Simulation summary

Q: What does r2SCAN+U with independent particles and r2SCAN+U's gap give for orthorhombic distrontium cuprate (Sr2CuO3) in Immm, No. 71?
A: The variation of the optical absorption onset with polarisation is 1.12 eV, the IPA optical dielectric constant is 5.19, the α(589 nm) is 21.61 per μm and the theoretical maximum solar cell efficiency for a film 50 nm thick is 17.8 %.

Q: What does r2SCAN with independent particles and HSE06's gap give for orthorhombic barium carbonate in Pnma, No. 62 (gap: HSE06, wavelength: 589, thickness: 500)?
A: The variation of the optical absorption onset with polarisation is 1.28 eV, the α(589 nm) is 0.00 per μm, the theoretical maximum solar cell efficiency for a film 500 nm thick is 0.0 %, the IPA optical dielectric constant is 2.69 and the Abbe number is 65.1.

Task: estimate the r2SCAN with independent particles and HSE06's gap result for monoclinic K5V10O27F in Pm, No. 6 (gap: HSE06, wavelength: 589, thickness: 500).
Answer: variation of the optical absorption onset with polarisation 0.59 eV, α(589 nm) 0.00 per μm, theoretical maximum solar cell efficiency for a film 500 nm thick 1.3 %, IPA optical dielectric constant 4.02 and Abbe number 13.1

Q: What does r2SCAN with independent particles and HSE06's gap give for tetragonal ZnPtW2S8 in P42/mcm, No. 132?
A: The variation of the optical absorption onset with polarisation is 0.22 eV, the IPA optical dielectric constant is 6.30, the theoretical maximum solar cell efficiency for a film 500 nm thick is 9.5 % and the α(589 nm) is 0.11 per μm.

Task: estimate the r2SCAN with independent particles and G0W0's gap result for monoclinic Sn23O44 in P2/m, No. 10 (gap: G0W0, wavelength: 589, thickness: 500).
Answer: variation of the optical absorption onset with polarisation 0.76 eV, α(589 nm) 0.00 per μm, theoretical maximum solar cell efficiency for a film 500 nm thick 0.5 % and IPA optical dielectric constant 3.63

Task: estimate the r2SCAN+rVV10 with independent particles and HSE06's gap result for orthorhombic K2NiTe2 in Immm, No. 71.
Answer: variation of the optical absorption onset with polarisation 0.35 eV, IPA optical dielectric constant 5.88, theoretical maximum solar cell efficiency for a film 500 nm thick 4.5 % and α(589 nm) 0.00 per μm

Task: estimate the r2SCAN with independent particles and HSE06's gap result for gamma-GaSe in R3m.
Answer: variation of the optical absorption onset with polarisation 1.38 eV, IPA optical dielectric constant 7.32, theoretical maximum solar cell efficiency for a film 500 nm thick 17.5 % and α(589 nm) 1.05 per μm
In the lab, GaSe (phase not stated) shows an electronic permittivity of 6.55.

Q: What does r2SCAN+rVV10 with independent particles and HSE06's gap give for monoclinic CaGe5(P2Se6)3 in Pc, No. 7 (gap: HSE06, wavelength: 589, thickness: 500)?
A: The variation of the optical absorption onset with polarisation is 0.08 eV, the α(589 nm) is 0.00 per μm, the theoretical maximum solar cell efficiency for a film 500 nm thick is 12.6 % and the IPA optical dielectric constant is 8.54.

Task: estimate the r2SCAN+rVV10 with independent particles and HSE06's gap result for Ga2SnS3 in P3m1.
Answer: variation of the optical absorption onset with polarisation 0.54 eV, IPA optical dielectric constant 6.65, theoretical maximum solar cell efficiency for a film 500 nm thick 6.9 % and α(589 nm) 0.00 per μm

Q: What does r2SCAN+rVV10 with independent particles and HSE06's gap give for orthorhombic Rb3KTe4 in Pbam, No. 55?
A: The variation of the optical absorption onset with polarisation is 1.34 eV, the IPA optical dielectric constant is 5.49, the theoretical maximum solar cell efficiency for a film 500 nm thick is 19.1 % and the α(589 nm) is 9.78 per μm.

Q: What does r2SCAN+U with independent particles and r2SCAN+U's gap give for rhombohedral LiYVWO6 in R3, No. 146?
A: The variation of the optical absorption onset with polarisation is 0.10 eV, the IPA optical dielectric constant is 8.25, the α(589 nm) is 17.21 per μm and the theoretical maximum solar cell efficiency for a film 30 nm thick is 17.0 %.

Q: What does r2SCAN with independent particles and HSE06's gap give for trigonal ZnGa4Se5 in P-3m1, No. 164?
A: The variation of the optical absorption onset with polarisation is 1.44 eV, the IPA optical dielectric constant is 7.20, the theoretical maximum solar cell efficiency for a film 500 nm thick is 21.9 % and the α(589 nm) is 1.42 per μm.

Task: estimate the r2SCAN+U with independent particles and r2SCAN+U's gap result for WMo2O6 in P42/mnm.
Answer: variation of the optical absorption onset with polarisation 0.00 eV, IPA optical dielectric constant 6.88, α(589 nm) 9.02 per μm and theoretical maximum solar cell efficiency for a film 30 nm thick 10.7 %

Q: What does r2SCAN+rVV10 with independent particles and HSE06's gap give for monoclinic GaAl7Te12 in Pm, No. 6?
A: The variation of the optical absorption onset with polarisation is 1.02 eV, the IPA optical dielectric constant is 7.44, the theoretical maximum solar cell efficiency for a film 500 nm thick is 16.3 % and the α(589 nm) is 0.75 per μm.

Task: estimate the r2SCAN+U with independent particles and r2SCAN+U's gap result for orthorhombic Nb2V4O9 in Pbcn, No. 60.
Answer: variation of the optical absorption onset with polarisation 0.05 eV, IPA optical dielectric constant 8.25, α(589 nm) 33.97 per μm and theoretical maximum solar cell efficiency for a film 30 nm thick 19.9 %

Q: What does r2SCAN+U with independent particles and r2SCAN+U's gap give for SrLaMoTcO6 in P21?
A: The variation of the optical absorption onset with polarisation is 0.27 eV, the IPA optical dielectric constant is 6.90, the α(589 nm) is 5.68 per μm and the theoretical maximum solar cell efficiency for a film 30 nm thick is 6.8 %.